DFT results

one Cs atom on free-standing graphene with a six-atom hole (one ring) whose 6 rim atoms are replaced by N, where it lands; r²SCAN+rVV10; QTAIM charge of Cs 0.88 e; atomic moment of cesium by Hirshfeld analysis 0.00 Bohr magnetons; total magnetic moment 0 Bohr magnetons; shortest Cs-N distance 3.08 Å
an extra Cs atom in hydrogenated amorphous silicon nitride (SiN:H) with 20% H, charge +1, mean over cells; r²SCAN (remark: the glass is a bond-switching model); Cs Bader charge, transition-state configuration of migration 0.76 e; net spin moment at the migration saddle point 0 Bohr magnetons; d$_{min}$(Cs–X), X = any atom, migration saddle point 2.44 Å; strain energy of the amorphous host at the migration saddle point 2.59 eV
one Cs atom on free-standing monolayer 1H-MoS2 with two S vacancies, one in each face and as close as they can be, where it lands; r²SCAN+rVV10; QTAIM charge of Cs 0.88 e; atomic moment of cesium by Hirshfeld analysis 0.00 Bohr magnetons; total magnetic moment 1 Bohr magnetons; shortest Cs-S distance 3.72 Å; shortest Cs-Mo distance 4.07 Å
single Cs atom on freestanding pristine monolayer TiS$_2$ in the 1T phase, where the adatom comes to rest; r²SCAN+rVV10; QTAIM charge of Cs 0.90 e; atomic moment of cesium by Hirshfeld analysis 0.00 Bohr magnetons; total magnetic moment 0 Bohr magnetons; shortest Cs-S distance 3.36 Å